Simulation summary

Task: estimate the HSE06 result for migration of the Ge_Al–Vac_Al pair in wurtzite aluminum nitride (path: the lowest for long-range travel within one plane, charge -2) (remark: not checked against measurements).
Answer: diffusion barrier 2.47 eV

Task: estimate the PBEsol on r2SCAN geometries result for Ge diffusing interstitially in tantalum disilicide [P6222] (remark: not checked against measurements).
Answer: migration energy along [001] 0.79 eV, migration barrier in all three dimensions 1.17 eV, solution energy at the highest saddle point, relative to bulk Ge 5.37 eV, ΔE (true interstitial − most stable form, on a host atom's site) 0.43 eV and activation energy for migration as a true interstitial, with no stop on a host atom's site 1.59 eV

Q: What does PBEsol give for diffusion of the interstitial O along the Σ5 (310)[001] symmetric tilt grain boundary in L12 Al3Sc (remark: not checked against measurements)?
A: The migration barrier along [001] is 0.64 eV, the migration barrier along [1-30] is 1.11 eV, the lowest-direction migration energy relative to bulk is 0.21 eV and the migration barrier in the easiest direction minus the bulk's, plus the segregation energy is -0.64 eV.

Q: What does PBEsol on r2SCAN geometries give for vacancy-assisted Ti migration in copper [Fm-3m] (Cu-site substitutional–vacancy pair, vacancy also on the Cu site) (remark: not checked against measurements)?
A: The migration barrier in all three dimensions is 0.74 eV, the peak energy of the highest impurity–vacancy exchange step, measured from the most strongly bound impurity–vacancy pair is 0.56 eV and the solute–vacancy binding enthalpy at 0 K (positive when the pair is bound) is 0.06 eV.

Task: estimate the RPBE on r2SCAN geometries result for vacancy-assisted Mn migration in ruthenium aluminide [Pm-3m] (Al-site substitutional–vacancy pair, vacancy also on the Al site) (remark: not checked against measurements; activation energies built on it missed their lab check).
Answer: migration barrier in all three dimensions 3.72 eV and peak energy of the highest impurity–vacancy exchange step, measured from the most strongly bound impurity–vacancy pair 3.72 eV

Task: estimate the RPBE result for adsorbed atomic Al on the Al-terminated surface of (111)-oriented C15 Al2Sc (most stable bulk-truncated termination) (remark: the same calculation in r2SCAN missed its lab check on pure metals' adatoms).
Answer: Em 0.68 eV and sum of formation and migration energies for diffusion, stoichiometric composition at 300 °C 1.48 eV

Task: estimate the r2SCAN result for Mo–vacancy pair on the Al sublattice in Mo3Al [Pm-3n] (remark: this method missed its lab check on diffusion in compounds).
Answer: diffusion barrier 3.82 eV and diffusion activation energy Q, E_f + Em, stoichiometric composition at 300 °C 8.25 eV

Q: What does PBEsol give for the point defect Vac_Au in AuAl [P21/m] (lattice parameter β = 92 deg) (remark: the same calculation in r2SCAN missed its lab check on diffusion in compounds; a lower path may exist)?
A: The migration energy Em (∥ b) is 0.83 eV and the activation energy Q for diffusion ∥ b, defect formation energy plus migration barrier, stoichiometric compound at 300 °C is 1.74 eV.

Task: estimate the r2SCAN result for Zr migration by the interstitial mechanism in monoclinic HfO2 [P21/c] (path: the lowest for long-range travel along one line, charge +4) (remark: not checked against measurements).
Answer: diffusion barrier 2.33 eV

Task: estimate the r2SCAN result for Fe migration by the interstitial mechanism in 3C-SiC [F-43m] (path: the lowest for long-range travel, charge 0) (remark: not checked against measurements).
Answer: diffusion barrier 2.82 eV, pressure derivative of the migration barrier, dE_m/dP 5.3 Å^3, biaxial strain sensitivity of the activation energy for migration, (001) plane, tension positive, signed minimum over orientations -147 meV/%, dE_m/dε for in-plane biaxial strain, (001) plane (ε > 0 in tension, max. over orientations) -57 meV/%, lowest (signed) strain coefficient of the migration energy among orientations, under uniaxial tension along [110] -193 meV/% and largest (most positive) strain coefficient of the migration energy among orientations, under uniaxial tension along [110] 38 meV/%

Task: estimate the r2SCAN result for Sb diffusing interstitially in cubic diamond (carbon) (path: the lowest for long-range travel, charge 0).
Answer: diffusion barrier 5.91 eV

Task: estimate the optB86b-vdW on r2SCAN geometries result for W diffusing interstitially in diniobium nitride [P-31m] (remark: not checked against measurements; a lower, disordered structure isn't counted; a lower path may be missing).
Answer: activation energy for migration within the (001) plane 1.13 eV, upper bound on the migration barrier for three-dimensional diffusion 1.30 eV and solution energy at the highest saddle point, relative to bulk W 8.56 eV

Q: What does HSE06 give for migration of the Sc_Ga–Vac_Ga pair in β-gallia [C2/m] (path: the lowest for long-range travel along one line, charge -3) (remark: depends on the cell's size; not checked against measurements)?
A: The diffusion barrier is 1.97 eV.

Task: estimate the r2SCAN result for diffusion of the Rh self-interstitial along the coincidence interface of RhAl(110) with O-terminated α-quartz SiO2(0001) (10:6 coincidence cell, rotation angle 0°, SiO2 strained by 0.9% and -1.1%) (remark: this method missed its lab check; an idealized interface; metastable, as the host can rebuild around the defect).
Answer: migration barrier along [001] 3.53 eV

Q: What does r2SCAN give for migration of the Si_Ga–Vac_Ga pair in wurtzite gallium(III) nitride [P63mc] (path: the lowest for long-range travel within one plane, charge -2) (remark: not checked against measurements)?
A: The diffusion barrier is 3.54 eV.

Task: estimate the RPBE result for diffusion of the Rh self-interstitial in bulk CsCl-type RhAl (remark: not checked against measurements).
Answer: migration barrier Em 0.48 eV

Q: What does PBEsol give for Al on V's site paired with one V vacancy in Al3V [I4/mmm] (D022 structure) (remark: the same calculation in r2SCAN missed its lab check on diffusion in compounds; uses lower magnetic states in which it wasn't relaxed)?
A: The activation energy for migration within the ab plane is 3.65 eV, the Q⊥c (formation plus migration), stoichiometric crystal at 300 °C is 6.72 eV, the migration energy Em (∥ c) is 4.55 eV, the Ea of diffusion along [001], formation energy included, stoichiometric material at 300 °C is 7.63 eV and the migration energy along c, referenced to the lowest-energy metastable state on the migration path is 4.24 eV.

Q: What does r2SCAN give for Al diffusion via vacancies in titanium trialuminide [I4/mmm] (native-atom diffusion, not impurity diffusion) (remark: not checked against measurements; an upper bound; activation energies built on it missed their lab check)?
A: The activation energy for migration within the (001) plane is 0.93 eV and the upper bound on the migration barrier for three-dimensional diffusion is 1.33 eV.

Task: estimate the RPBE result for the Nb adatom on the Si-terminated C40 NbSi2(10-11) surface (ideal bulk termination) (remark: the same calculation in r2SCAN missed its lab check on pure metals' adatoms; its lowest form is Nb on Si's site plus Si adatom; a lower path may exist; may depend on the cell's size; may not be converged with the cell's size; uses lower magnetic states in which it wasn't relaxed; another, rearranged cut of this plane is lower; this ideal face wouldn't be stable in equilibrium).
Answer: migration barrier along [010] 1.57 eV, E_f + Em, diffusion ∥ [010], stoichiometric, 300 °C 2.24 eV, migration energy barrier Em along [010] with respect to the path's lowest metastable configuration 0.85 eV, TS energy along [010] relative to the unreconstructed defect 1.06 eV, activation energy for migration across [010] 2.05 eV and diffusion activation energy normal to [010], including the defect formation energy, for the stoichiometric crystal at 300 °C 2.73 eV

Q: What does RPBE give for the silicon vacancy on the Si/Zr-terminated (001) face of ZrSi in the CrB structure (ideal bulk termination) (remark: the same calculation in r2SCAN missed its lab check on pure metals' adatoms; may depend on the cell's size; this ideal face wouldn't be stable in equilibrium)?
A: The migration barrier along [100] is 1.09 eV, the E_f + Em, diffusion ∥ [100], stoichiometric, 300 °C is 2.71 eV, the activation energy for migration across [100] is 2.66 eV and the diffusion activation energy normal to [100], including the defect formation energy, for the stoichiometric crystal at 300 °C is 4.28 eV.

Q: What does optB86b-vdW on r2SCAN geometries give for Ge diffusing interstitially in dititanium nitride [P42/mnm] (remark: not checked against measurements; a lower, disordered structure isn't counted)?
A: The migration energy along [001] is 0.21 eV, the migration barrier in all three dimensions is 2.88 eV, the solution energy at the highest saddle point, relative to bulk Ge is 3.50 eV, the ΔE (true interstitial − most stable form, on a host atom's site) is 0.00 eV and the activation energy for migration as a true interstitial, with no stop on a host atom's site is 0.21 eV.

Task: estimate the RPBE result for diffusion of the Ru vacancy along the coincidence interface of RuAl(110) with Ti(0001) (commensurate 10:18 supercell, rotated 5.3°, with Ti strained -2.2%/-4.2%) (remark: the same calculation in r2SCAN missed its lab check; an idealized interface).
Answer: migration barrier along [001] 2.30 eV, migration barrier along [1-10] 1.92 eV, lowest-direction migration energy relative to bulk -0.04 eV and migration barrier in the easiest direction minus the bulk's, plus the segregation energy -0.19 eV

Task: estimate the r2SCAN result for vacancy-assisted Cu migration in Ti2AlN [P63/mmc] (Al-site substitutional–vacancy pair, vacancy also on the Al site) (remark: not checked against measurements; activation energies built on it missed their lab check).
Answer: activation energy for migration within the (001) plane 0.80 eV and peak energy of the highest impurity–vacancy exchange step, measured from the most strongly bound impurity–vacancy pair 0.72 eV

Task: estimate the HSE06 on r2SCAN geometries result for Cu diffusing interstitially in ditungsten nitride [I41/amd] (remark: not checked against measurements; the host's order may not be its lowest; a hybrid on so coarse a k-mesh is unreliable in a metal).
Answer: activation energy for migration within the (001) plane 2.22 eV